Simulation summary

Calculations on a pair made of Ge substituting for Ga and a F interstitial in hexagonal GaN (charge +1, spin 1/2, about C1 symmetry, nucleus: N with 3 Ga at 1.89 to 1.95 Å and 1 F at 2.15 Å, with the most spin) with r²SCAN on HSE06 geometries (remark: this charge is never the stable one; in a test radical the isotropic part was over 25% off the all-electron value) yield an isotropic ¹⁴N hfcc of 58.1 MHz and an axial part b of the ¹⁴N hyperfine interaction (A∥ = a_iso + 2b) of 38.8 MHz. With hybrid DFT (HSE06), we obtain for a pair made of S substituting for N and Zn substituting for Al in wurtzite AlN (charge +1, spin 1/2, about Cs symmetry, nucleus: N with 3 Al at 1.85 to 1.89 Å and 1 Zn at 1.91 Å, 3.36 Å from the atom with the most spin, mean of 2 alike) an isotropic ¹⁴N hfcc of 1.10 MHz, an axial part b of the ¹⁴N hyperfine interaction (A∥ = a_iso + 2b) of 2.81 MHz, a ¹⁴N quadrupole coupling constant e²qQ/h of 1.10 MHz, an EFG asymmetry parameter η of 0.56, a N↑ − N↓ in the atom's Voronoi cell of 0.051 electrons and a site-projected net spin of s character (PAW sphere) of 0.001 electrons.